Simulation summary

Crystal; Symmetry; Functional; Maximum magnetic moment on an individual atom [μB]; Magnetization [T]; E(lowest non-FM order) − E(FM) [meV per magnetic atom]
Li4CrCl6F; R3m; r2SCAN+U; 2.74; 0.00; -1